PBEsol gives monoclinic Lu10NP in #10 a d_avg (Lu site to first-shell neighbours) of 3.312 Å.
HSE06+D3 predicts that LuHTeSe in Pm has a d_avg (Lu site to first-shell neighbours) of 3.007 Å.